Formula  Case  Method  Remark  Result
interstitial H in non-crystalline In-Zn oxide of metal ratio In:Zn = 1:2  Fermi level at the conduction band edge, relative to ½H2  r2SCAN  a learned potential made the glass; not checked against measurements  standard deviation across samples of the minimum formation energy over all sites, charge +1 0.15 eV; s.d. across samples of the lowest-energy-site defect formation energy (charge state -1, hydride-only data for charge state -1) 0.13 eV
oxygen vacancy in amorphous In–Ga–Zn–O (In:Ga:Zn = 5:1:3)  Fermi level at the conduction band edge, relative to ½O2  HSE06 (relaxed in HSE06)  a learned potential made the glass; not checked against measurements  standard deviation across samples of the minimum formation energy over all sites, charge +2 0.11 eV; standard deviation across samples of the minimum formation energy over all sites, charge 0 0.19 eV
an O vacancy in amorphous In-Ga-Zn oxide (In:Ga:Zn = 4:2:3)  Fermi level at the conduction band minimum, against ½O2  HSE06  a learned potential made the glass; not checked against measurements  standard deviation across samples of the minimum formation energy over all sites, charge +2 0.12 eV; standard deviation across samples of the minimum formation energy over all sites, charge 0 0.23 eV
oxygen vacancy (V_O) in amorphous indium gallium oxide with In:Ga = 1:5  Fermi level at the conduction band edge, relative to ½O2  DD-PBE0  a learned potential made the glass; not checked against measurements  standard deviation across samples of the minimum formation energy over all sites, charge +2 0.17 eV; standard deviation across samples of the minimum formation energy over all sites, charge 0 0.22 eV
H_i in a-In-Ga-Zn-O (In:Ga:Zn = 3:2:1)  Fermi level at the conduction band edge, relative to ½H2  HSE06  a learned potential made the glass; not checked against measurements  standard deviation across samples of the minimum formation energy over all sites, charge +1 0.15 eV; s.d. across samples of the lowest-energy-site defect formation energy (charge state -1, hydride-only data for charge state -1) 0.21 eV
oxygen vacancy (V_O) in amorphous gallium zinc oxide with Ga:Zn = 1:1  Fermi level at the conduction band edge, relative to ½O2  HSE06  a learned potential made the glass; not checked against measurements  standard deviation across samples of the minimum formation energy over all sites, charge +2 0.29 eV; standard deviation across samples of the minimum formation energy over all sites, charge 0 0.10 eV
H_i in a-In-Ga-Zn-O (In:Ga:Zn = 1:3:2)  Fermi level at the conduction band edge, relative to ½H2  HISS  a learned potential made the glass; not checked against measurements  standard deviation across samples of the minimum formation energy over all sites, charge +1 0.17 eV; s.d. across samples of the lowest-energy-site defect formation energy (charge state -1, hydride-only data for charge state -1) 0.18 eV
oxygen vacancy in amorphous In–Ga–Zn–O (In:Ga:Zn = 3:1:2)  Fermi level at the conduction band edge, relative to ½O2  HSE06  a learned potential made the glass; not checked against measurements  standard deviation across samples of the minimum formation energy over all sites, charge +2 0.28 eV; standard deviation across samples of the minimum formation energy over all sites, charge 0 0.27 eV
interstitial H in amorphous InGaZnO4 (cooled at 270 K/ps)  Fermi level at the conduction band minimum, against ½H2  r2SCAN  a learned potential made the glass; not checked against measurements  standard deviation across samples of the minimum formation energy over all sites, charge +1 0.13 eV; s.d. across samples of the lowest-energy-site defect formation energy (charge state -1, hydride-only data for charge state -1) 0.17 eV
oxygen vacancy (V_O) in amorphous indium zinc oxide with In:Zn = 2:1  Fermi level at the conduction band edge, relative to ½O2  HSE06  a learned potential made the glass; not checked against measurements  standard deviation across samples of the minimum formation energy over all sites, charge +2 0.18 eV; standard deviation across samples of the minimum formation energy over all sites, charge 0 0.18 eV
interstitial H in amorphous In-Ga-Zn oxide (In:Ga:Zn = 2:1:3)  Fermi level at the conduction band minimum, against ½H2  HSE06  a learned potential made the glass; not checked against measurements  standard deviation across samples of the minimum formation energy over all sites, charge +1 0.16 eV; s.d. across samples of the lowest-energy-site defect formation energy (charge state -1, hydride-only data for charge state -1) 0.14 eV
H_i in a-In-Ga-Zn-O (In:Ga:Zn = 1:1:4)  Fermi level at the conduction band edge, relative to ½H2  HSE06  a learned potential made the glass; not checked against measurements  standard deviation across samples of the minimum formation energy over all sites, charge +1 0.14 eV; s.d. across samples of the lowest-energy-site defect formation energy (charge state -1, hydride-only data for charge state -1) 0.23 eV
interstitial H in non-crystalline In-Zn oxide of metal ratio In:Zn = 5:1  Fermi level at the conduction band edge, relative to ½H2  DD-PBE0  a learned potential made the glass; not checked against measurements  standard deviation across samples of the minimum formation energy over all sites, charge +1 0.06 eV; s.d. across samples of the lowest-energy-site defect formation energy (charge state -1, hydride-only data for charge state -1) 0.13 eV
interstitial H in amorphous In-Ga-Zn oxide (In:Ga:Zn = 3:1:1)  Fermi level at the conduction band minimum, against ½H2  r2SCAN  a learned potential made the glass; not checked against measurements  standard deviation across samples of the minimum formation energy over all sites, charge +1 0.12 eV; s.d. across samples of the lowest-energy-site defect formation energy (charge state -1, hydride-only data for charge state -1) 0.13 eV
H_i in a-In-Ga-Zn-O (In:Ga:Zn = 2:1:1)  Fermi level at the conduction band edge, relative to ½H2  HSE06 (relaxed in HSE06)  a learned potential made the glass; not checked against measurements  standard deviation across samples of the minimum formation energy over all sites, charge +1 0.15 eV; s.d. across samples of the lowest-energy-site defect formation energy (charge state -1, hydride-only data for charge state -1) 0.15 eV
H_i in a-In-Ga-Zn-O (In:Ga:Zn = 1:3:6)  Fermi level at the conduction band edge, relative to ½H2  r2SCAN  a learned potential made the glass; not checked against measurements  standard deviation across samples of the minimum formation energy over all sites, charge +1 0.12 eV; s.d. across samples of the lowest-energy-site defect formation energy (charge state -1, hydride-only data for charge state -1) 0.33 eV
oxygen vacancy in amorphous In–Ga–Zn–O (In:Ga:Zn = 1:2:1)  Fermi level at the conduction band edge, relative to ½O2  r2SCAN  a learned potential made the glass; not checked against measurements  standard deviation across samples of the minimum formation energy over all sites, charge +2 0.29 eV; standard deviation across samples of the minimum formation energy over all sites, charge 0 0.15 eV
an O vacancy in amorphous In-Ga oxide (In:Ga = 2:1)  Fermi level at the conduction band minimum, against ½O2  r2SCAN  a learned potential made the glass; not checked against measurements  standard deviation across samples of the minimum formation energy over all sites, charge +2 0.23 eV; standard deviation across samples of the minimum formation energy over all sites, charge 0 0.30 eV
an O vacancy in amorphous In-Ga-Zn oxide (In:Ga:Zn = 1:1:2)  Fermi level at the conduction band minimum, against ½O2  r2SCAN  a learned potential made the glass; not checked against measurements  standard deviation across samples of the minimum formation energy over all sites, charge +2 0.23 eV; standard deviation across samples of the minimum formation energy over all sites, charge 0 0.18 eV
an O vacancy in amorphous In-Ga-Zn oxide (In:Ga:Zn = 4:1:1)  Fermi level at the conduction band minimum, against ½O2  DD-PBE0  a learned potential made the glass; not checked against measurements  standard deviation across samples of the minimum formation energy over all sites, charge +2 0.35 eV; standard deviation across samples of the minimum formation energy over all sites, charge 0 0.15 eV
missing oxygen atom in the amorphous In2O3 network  Fermi level at the conduction band edge, relative to ½O2  HISS  a learned potential made the glass; not checked against measurements  standard deviation across samples of the minimum formation energy over all sites, charge +2 0.30 eV; standard deviation across samples of the minimum formation energy over all sites, charge 0 0.20 eV
oxygen vacancy (V_O) in amorphous gallium zinc oxide with Ga:Zn = 5:1  Fermi level at the conduction band edge, relative to ½O2  DD-PBE0  a learned potential made the glass; not checked against measurements  standard deviation across samples of the minimum formation energy over all sites, charge +2 0.26 eV; standard deviation across samples of the minimum formation energy over all sites, charge 0 0.18 eV
oxygen vacancy in amorphous In–Ga–Zn–O (In:Ga:Zn = 2:3:1)  Fermi level at the conduction band edge, relative to ½O2  HSE06  a learned potential made the glass; not checked against measurements  standard deviation across samples of the minimum formation energy over all sites, charge +2 0.18 eV; standard deviation across samples of the minimum formation energy over all sites, charge 0 0.15 eV
H_i in a-In-Ga-Zn-O (In:Ga:Zn = 5:1:6)  Fermi level at the conduction band edge, relative to ½H2  HISS  a learned potential made the glass; not checked against measurements  standard deviation across samples of the minimum formation energy over all sites, charge +1 0.17 eV; s.d. across samples of the lowest-energy-site defect formation energy (charge state -1, hydride-only data for charge state -1) 0.20 eV